(0 1 0) Cd4Te3S surface (space group Pmm2), CdTe termination above CdTe and CdS, from the bulk band edges by DFT-HSE06 => CBM depth below vacuum 4.29 eV
Y4Zr3O12 (space group P-1), (112) surface, ending in O over O and 4 O, from the bulk band edges by DFT-r2SCAN => CBM depth below vacuum 1.85 eV
C, Ag migration by the interstitial mechanism, diamond-cubic, charge 0, unpaired electrons: 3 by DFT-r2SCAN (remark: If the spin changes on the way, to 1 unpaired electrons, the barrier in r2SCAN could be as low as 4.51 eV; If the spin changes on the way, to 1 unpaired electrons, the barrier in HSE06 could be as low as 4.36 eV) => 3D migration barrier 6.19 eV
A-lanthanum oxide, Vac_O-Ge_La associate by DFT-HSE06 => metastable (3+/2+) charge transition level above the VBM 3.84 eV, metastable (3+/2+) charge transition level below the CBM 1.47 eV, metastable (2+/+) charge transition level above the VBM 1.91 eV, metastable (2+/+) charge transition level below the CBM 3.40 eV, metastable (+/0) charge transition level above the VBM 4.28 eV, metastable (+/0) charge transition level below the CBM 1.03 eV